Simulation summary

At the optB86b-vdW on r2SCAN geometries level, Ca diffusion via vacancies in niobium trialuminide (NbAl₃) (I4/mmm, #139) (Al-site substitutional–vacancy pair, vacancy also on the Al site) (remark: not checked against measurements; activation energies built on it missed their lab check) shows an E_m in the (001) plane of 1.33 eV, an upper bound on the 3D migration barrier of 1.92 eV and an E_saddle,max (solute hops) − E_min (solute–vacancy pair) of 1.33 eV.